Calculated properties

trigonal La6Co2Ni intermetallic (P-31m); r2SCAN; C33: 28.68 GPa; C44: 3.79 GPa; isotropic Poisson ratio (VRH): 0.346; isotropic aggregate V_P: 2.280 km/s; polycrystalline shear wave velocity: 1.106 km/s; Debye temperature derived from elastic moduli: 116.8 K